Calculated properties

When the reaction C3H8(g) → CH(CH3)2* + H* (dissociative adsorption; CH(CH3)2 goes to the Al atom and H to the N atom) at two top atoms that face each other across a trough (bare Al and bare N) on clean AlN(10-10) surface (1.23 nm² cell) is calculated with HSE06-D3(BJ)//r2SCAN+rVV10 (remark: r2SCAN+rVV10 missed its lab check on barriers), the reaction barrier with respect to the adsorbed initial state is 0.59 eV, the relative energy of the TS (separated reactants = 0) is -0.11 eV, the barrier ΔE‡ to the back reaction is 1.10 eV and the overall activation energy (maximum energy increase from any state to any later state) is 0.59 eV.

We ran transition-state theory with Eckart tunneling on ωB97M-V//ωB97X-D3(BJ) on the gas-phase protolysis Ti(CH3)2Cp2 + HCl → Ti(CH3)Cp2Cl + CH4 (remark: this method missed its lab check on rates) and found that its log10 of the fraction of collisions leading to reaction at 100 °C (high-pressure limit) is -7.2, its log10 of the fraction of collisions leading to reaction at 200 °C (high-pressure limit) is -6.8, its log10 of the fraction of collisions leading to reaction at 300 °C (high-pressure limit) is -6.5 and its log10 of the fraction of collisions leading to reaction at 400 °C (high-pressure limit) is -6.2.

We ran RPBE ΔSCF on r2SCAN+rVV10 geometries on a surface Cu atom (bonded to 8 Cu, and to B and Cl of the adsorbate; 0.1 Å above the adsorbate-free surface's top heavy atom; one of 2 alike) beside intact adsorbed BCl3 on bare Cu(100) slab (coverage 0.99 per nm²) (remark: its lab check passed, but had no case like this) and found that its Cu 2p3/2 BE (vs. EF, one-point calibration to experiment) is 932.77 eV and its Cu 2p3/2 binding energy shift relative to the substrate peak is -0.04 eV.

When Ti2AlC (P63/mmc) (MAX-phase structure) is calculated with r2SCAN meta-GGA, the cell parameter a is 3.055 angstrom and the c lattice constant is 13.712 angstrom.

We ran DFT (PBEsol) on LuAlSi (Cmcm, no. 63) (remark: not checked against measurements) and found that its specific Sharvin conductance, (001) plane is 0.376 ×10¹⁵ S/m², its specific Sharvin conductance, (100) plane is 0.535 ×10¹⁵ S/m², its specific Sharvin conductance, (010) plane is 0.301 ×10¹⁵ S/m², its specific Sharvin conductance, (110) plane is 0.507 ×10¹⁵ S/m², its specific Sharvin conductance, (101) plane is 0.477 ×10¹⁵ S/m² and its specific Sharvin conductance, (011) plane is 0.371 ×10¹⁵ S/m².

When the reaction Hf(py)* + pyridine(g) → Hf(py)2* (py = pyridine) at a top Hf atom (originally bonded to 6 F) on amorphous HfOF2 (1.39 nm² cell) is calculated with RPBE//r2SCAN+rVV10 (remark: not checked against measurements; a state may be metastable; one site of one small amorphous model), the reaction energy ΔE for taking up the ligand is 0.20 eV.

When a Ga atom (bonded to 4 O; 3.55 Å from the defect) at interstitial H (charge +1; as a hydroxyl; nearest metals Ga at 2.2 Å, Zn at 2.3 Å, Zn at 2.3 Å, Zn at 2.7 Å and Zn at 2.8 Å) in a-InGaZnO (In:Ga:Zn = 1:3:6) is calculated with r2SCAN meta-GGA (remark: such values missed their lab check; a learned potential made the glass; includes a lasting rearrangement of the glass), the ⁷¹Ga quadrupole coupling constant (C_Q) is 17.1 MHz and the η (EFG) is 0.39.

We ran RPBE//rev-vdW-DF2 on the bond-breaking step CH₃CH₂OH* → CH₂CH₂OH* + hydrogen adatom on ruthenium (0001) with a preadsorbed CH₂CHCH₂ density of 2.9 nm⁻² (1.02 nm² cell) (remark: not checked against measurements) and found that its reaction energy for separately adsorbed reactants and products is 0.47 eV.

When the Ta(CH₃)₃Cl₂* → Ta(CH₂)(CH₃)₂Cl₂* + H* step on Al-terminated Al₃Ta(110) at a C₂H₅ precoverage of 5.0 nm⁻² (1.4 nm² cell) is calculated with harmonic transition-state theory on RPBE//rev-vdW-DF2 (remark: the layer rearranges into a higher form than its reference, and a lower one may exist; a lower path may have been missed; may be too fast, as any rise to the separated fragments isn't counted; the reactant is unbound in this method, so this means little), the log₁₀ of the forward rate constant kf (s⁻¹) at 200 °C is -23.7, the log₁₀ of the forward rate constant kf (s⁻¹) at 300 °C is -17.6 and the log₁₀ of the forward rate constant kf (s⁻¹) at 400 °C is -13.3.

We ran rev-vdW-DF2 on CH₃ adsorbate on Rh(111) with a preadsorbed Me-amd density of 2.5 nm⁻² (1.57 nm² cell, Me-amd: N,N'-dimethylacetamidinate) and found that its sum of net atomic Bader charges over the adsorbate is -0.23 e, its work-function difference between the surface with and without the adsorbate is -0.05 eV and its highest adsorbate normal-mode frequency (harmonic approximation) is 2795 1/cm.

When the gas-phase oxidative-addition pathway from Pt(PF₃)₃ + HI to PtHI(PF₃)₃ is calculated with r2SCAN-D4//ωB97X-D3(BJ) (remark: the same calculation in ωB97M-V missed its lab check on transition metals' reaction enthalpies; the path may end in a higher isomer of the product), the 298 K reaction enthalpy is -79.6 kJ mol⁻¹.

We ran r2SCAN meta-GGA on an interstitial W impurity in carbon-doped silicon oxide (SiCOH) with 2 CH3 per 3 Si (charge +2, Fermi level at mid-gap, mean over cells' lowest sites) (remark: not checked against measurements; the glass is a bond-switching model) and found that its heat of solution relative to bulk W is 7.36 eV and its solution energy relative to an isolated W atom is -0.56 eV.

When the niobium-vacancy pair (Nb_Zr–V_O) in m-zirconia (charge +2, spin 1/2, on the O site with 3 Zr at a mean 2.09 Å, about C1 symmetry) is calculated with DD-PBE0 on HSE06 geometries, the net unpaired spin on all niobium atoms combined is 0.68 electrons, the net unpaired spin on all oxygen atoms combined is 0.23 electrons and the net unpaired spin on all zirconium atoms combined is 0.10 electrons.

When a free-standing (110) film of 6 cation layers cut from rutile (P42/mnm) SnO2 (2×1 cell, bare, doped with 1 Ge for Sn per 43 Å² cell, dopants in the second cation layer) is calculated with r2SCAN+rVV10 (remark: this method missed its lab check), the segregation energy of germanium relative to the middle of the film, negative if favourable is -0.046 eV per Ge.

We ran r2SCAN+rVV10//rev-vdW-DF2 on (CH3)3CNH2 adsorbed on Mo(110) precovered with 2.3 (EtCp) per nm² (1.75 nm² cell) (remark: the same calculation in rev-vdW-DF2 missed its lab check on clean surfaces) and found that its ΔE_ads (negative for stable adsorption) is -0.84 eV.

When cleavage on the (110) plane of PbSe (Fm-3m) (cut between atomic planes 2.18 Å apart, with Pb and Se outermost on both sides) is calculated with r2SCAN meta-GGA, the rigid decohesion energy at an opening of 0.15 Å is 0.026 J/m^2, the rigid decohesion energy at an opening of 0.3 Å is 0.090 J/m^2, the rigid decohesion energy at an opening of 0.45 Å is 0.177 J/m^2, the rigid decohesion energy at an opening of 0.6 Å is 0.275 J/m^2, the rigid decohesion energy at an opening of 0.65 Å is 0.308 J/m^2 and the rigid decohesion energy at an opening of 0.8 Å is 0.407 J/m^2.